Calculated properties

r2SCAN ΔSCF on HSE06 geometries predicts that an Al atom (bonded to 4 N at 1.89 to 1.92 Å; 3.7 Å from the defect's centre; 4.1 Å into the Al0.25Ga0.75N from the interface at the N face (000-1) of Al0.25Ga0.75N) at interstitial H (charge +1; 5.4 Å into the Al0.25Ga0.75N from the interface at the N face (000-1) of Al0.25Ga0.75N) in a stack of Al2O3 on Al0.25Ga0.75N(0001) (remark: atoms' shifts narrowly missed their lab check; one small model of the interface; the glass has partly ordered; the frozen core made Al's shifts 12% off in test molecules) has an Al 2p core-level shift (CLS) referenced to the same atom in the defect-free cell of 0.40 eV.

HSE06 ΔSCF gives an Al atom (bonded to 3 O at 1.75 to 1.78 Å and 1 N at 1.84 Å; bonded to the added N; 1.7 Å into the amorphous Al2O3 from the interface) at an O vacancy with 2 N in place of 2 O beside it (charge +2; 0.6 Å into the amorphous Al2O3 from the interface) in a stack of amorphous InGaZnO4 with an amorphous Al2O3 overlayer (remark: atoms' shifts narrowly missed their lab check; one small model of the interface; includes a wider rearrangement of the stack; an unsure alignment; atoms move off their sites; the frozen core made Al's shifts 12% off in test molecules) an Al 2p CLS vs. mean BE inside defect-free a-Al2O3 of -0.09 eV.

HSE06 ΔSCF on r2SCAN geometries gives a Zn(Al)-La(Al) pair in corundum (Al2O3) (charge -1, atom: Al with 6 O at 1.84 to 1.98 Å, 2.8 Å from the defect) (remark: such values missed their lab check, which had only other elements) an Al 2p binding energy shift with respect to the pristine bulk of -0.66 eV.

HSE06 ΔSCF gives an Al atom (bonded to 3 N at 1.85 to 1.89 Å; 2.0 Å from the defect's centre; 5.8 Å into the Al0.25Ga0.75N from the interface at the metal face (0001) of Al0.25Ga0.75N) at an N vacancy (charge +1; 5.8 Å into the Al0.25Ga0.75N from the interface at the N face (000-1) of Al0.25Ga0.75N) in a stack of Si3N4/Al0.25Ga0.75N stack with interfaces on the polar Al0.25Ga0.75N faces (remark: atoms' shifts narrowly missed their lab check; one small model of the interface; the frozen core made Al's shifts 12% off in test molecules) an Al 2p core-level shift (CLS) from the mean binding energy inside the Al0.25Ga0.75N in the absence of the defect of 0.62 eV.

r2SCAN ΔSCF on HSE06 geometries predicts that an Al atom (bonded to 5 O at 1.86 to 2.02 Å; 2.9 Å from the defect's centre; 4.3 Å into the amorphous Al2O3 from the interface at the C face (000-1) of 4H-SiC) at an O vacancy (charge +2; 5.3 Å into the amorphous Al2O3 from the interface at the C face (000-1) of 4H-SiC) in a stack of Al2O3 on a 4H-SiC(0001) substrate (remark: atoms' shifts narrowly missed their lab check; one small model of the interface; includes a wider rearrangement of the stack; the frozen core made Al's shifts 12% off in test molecules) has an Al 2p core-level shift (CLS) referenced to the same atom in the defect-free cell of 1.25 eV.

PBEsol ΔSCF on HSE06 geometries predicts that an Al atom (bonded to 3 N at 1.87 to 1.90 Å; 1.9 Å from the defect's centre; 6.2 Å into the Al0.25Ga0.75N from the interface at the N face (000-1) of GaN) at an N vacancy (charge 0; spin moment 1 μB; 6.1 Å into the Al0.25Ga0.75N from the interface at the Ga face (0001) of GaN) in a stack of pseudomorphic Al0.25Ga0.75N on GaN(0001) (remark: atoms' shifts narrowly missed their lab check; one small model of the interface; the alloy is an ordered stand-in; the mean of any spin-split line; includes a move of the unpaired electrons, which photoemission may not show; the frozen core made Al's shifts 12% off in test molecules) has an Al 2p core-level shift (CLS) from the mean binding energy inside the Al0.25Ga0.75N in the absence of the defect of 0.03 eV.

r2SCAN ΔSCF on HSE06 geometries gives an Al atom (bonded to 4 O at 1.80 to 1.87 Å; 1.9 Å from the defect's centre; 2.6 Å into the amorphous Al2O3 from the interface) at an O vacancy (charge 0; 1.0 Å into the amorphous Al2O3 from the interface) in a stack of amorphous Al2O3 film on a β-Ga2O3(-201) substrate (remark: atoms' shifts narrowly missed their lab check; one small model of the interface; the glass has partly ordered; the frozen core made Al's shifts 12% off in test molecules) an Al 2p CLS vs. mean BE inside defect-free a-Al2O3 of -0.49 eV.

HSE06 ΔSCF predicts that an Al atom (bonded to 4 O at 1.70 to 1.89 Å; 2.9 Å from the defect's centre; 3.2 Å into the amorphous Al2O3 from the interface) at an O vacancy with added 2 H (charge +2; 0.4 Å into the amorphous Al2O3 from the interface) in a stack of amorphous SiO2 with an amorphous Al2O3 overlayer (remark: atoms' shifts narrowly missed their lab check; one small model of the interface; includes a wider rearrangement of the stack; the frozen core made Al's shifts 12% off in test molecules) has an Al 2p core-level shift (CLS) referenced to the same atom in the defect-free cell of 2.19 eV.

r2SCAN ΔSCF gives a N(O)-Al(Y) pair in bixbyite Y2O3 (charge -1, on the Y site with 6 O at 2.25 to 2.33 Å, atom: Al with 3 O at 1.87 to 1.94 Å and 1 N at 1.91 Å, part of the defect) (remark: such values missed their lab check, which had only other elements) an Al 2p XPS chemical shift vs. Al on the Y site (q = 0) of -0.88 eV, an Al 2p initial-state CLS vs. Al_Y (q = 0) of -0.68 eV and a final-state relaxation contribution to the Al 2p BE shift (reference: Al on the Y sublattice at charge 0) of -0.20 eV.

PBEsol ΔSCF on HSE06 geometries gives an Al atom (bonded to 5 O at 1.76 to 2.08 Å; 3.6 Å from the defect's centre; 4.5 Å into the amorphous Al2O3 from the interface) at an O vacancy (charge +2; 3.5 Å into the amorphous Al2O3 from the interface) in a stack of (001)Ge/Al2O3 structure (remark: atoms' shifts narrowly missed their lab check; one small model of the interface; includes a wider rearrangement of the stack; the frozen core made Al's shifts 12% off in test molecules) an Al 2p core-level shift (CLS) referenced to the same atom in the defect-free cell of 1.63 eV, an initial-state Al 2p binding energy shift relative to the same atom in the defect-free structure of 1.62 eV and an Al 2p chemical shift due to final-state effects, relative to the same atom in the defect-free system of 0.01 eV.

PBEsol ΔSCF on HSE06 geometries predicts that an Al atom (bonded to 3 O at 1.84 to 1.85 Å; 1.8 Å from the defect's centre; at the interface) at an O vacancy (charge 0; 0.5 Å into the amorphous HfO2 from the interface) in a stack of amorphous Al2O3 with an amorphous HfO2 overlayer (remark: atoms' shifts narrowly missed their lab check; one small model of the interface; the frozen core made Al's shifts 12% off in test molecules) has an Al 2p core-level shift (CLS) referenced to the same atom in the defect-free cell of -1.15 eV, an initial-state Al 2p binding energy shift relative to the same atom in the defect-free structure of -0.52 eV and an Al 2p chemical shift due to final-state effects, relative to the same atom in the defect-free system of -0.63 eV.

PBEsol ΔSCF on r2SCAN geometries predicts that a Zr(Sc)-Al(Sc) pair in cubic Sc2O3 (No. 206) (charge -1, on the Sc site with 6 O at 2.12 Å and the Sc site with 6 O at 2.08 to 2.16 Å, atom: Al with 6 O at 1.89 to 1.99 Å, part of the defect) (remark: such values missed their lab check, which had only other elements) has an Al 2p XPS chemical shift vs. Al on the Sc site (q = 0) of -0.36 eV.

LAK ΔSCF on r2SCAN geometries predicts that an Al atom (bonded to 5 O at 1.90 to 1.97 Å and 1 F at 1.91 Å; bonded to the added F; 4.0 Å into the amorphous Al2O3 from the electrode's outer plane) at F on O's site (2.1 Å into the amorphous Al2O3 from the electrode's outer plane) in a stack of amorphous Al2O3 between TaN(001) electrodes with 4.8 more O per nm² (remark: atoms' shifts narrowly missed their lab check; one small model of the interface; the stack has a lower, rebuilt form; the frozen core made Al's shifts 12% off in test molecules) has an Al 2p core-level shift (CLS) referenced to the same atom in the defect-free cell of 0.52 eV.

PBEsol ΔSCF on HSE06 geometries gives an Al atom (bonded to 4 O at 1.71 to 1.84 Å; 2.7 Å from the defect's centre; 0.2 Å into the amorphous In3GaZn2O8 from the interface) at an O vacancy (charge +2; 1.2 Å into the amorphous Al2O3 from the interface) in a stack of amorphous In3GaZn2O8 with an amorphous Al2O3 overlayer (remark: atoms' shifts narrowly missed their lab check; one small model of the interface; includes a wider rearrangement of the stack; the frozen core made Al's shifts 12% off in test molecules) an Al 2p core-level shift (CLS) referenced to the same atom in the defect-free cell of 0.43 eV, an initial-state Al 2p binding energy shift relative to the same atom in the defect-free structure of 0.50 eV and an Al 2p chemical shift due to final-state effects, relative to the same atom in the defect-free system of -0.07 eV.

PBEsol ΔSCF on HSE06 geometries gives an Al atom (bonded to 5 O at 1.82 to 2.05 Å; 2.2 Å from the defect's centre; 2.1 Å into the amorphous Al2O3 from the interface at the Ga face (0001) of GaN) at an O vacancy (charge 0; 1.1 Å into the amorphous Al2O3 from the interface at the Ga face (0001) of GaN) in a stack of Al2O3 on GaN(0001) (remark: atoms' shifts narrowly missed their lab check; one small model of the interface; the glass has partly ordered; the frozen core made Al's shifts 12% off in test molecules) an Al 2p core-level shift (CLS) referenced to the same atom in the defect-free cell of -0.06 eV, an initial-state Al 2p binding energy shift relative to the same atom in the defect-free structure of 0.09 eV and an Al 2p chemical shift due to final-state effects, relative to the same atom in the defect-free system of -0.15 eV.

r2SCAN ΔSCF predicts that K(Al) in AlN (charge -2, atom: Al with 5 N at 1.92 to 2.19 Å, 4.6 Å from the defect) (remark: such values missed their lab check, which had only other elements) has an Al 2p binding energy shift with respect to the pristine bulk of -0.60 eV, an initial-state component of the aluminum 2p XPS chemical shift, referenced to the defect-free host of -0.54 eV and a final-state term of the Al 2p CLS (referenced to the defect-free bulk) of -0.06 eV.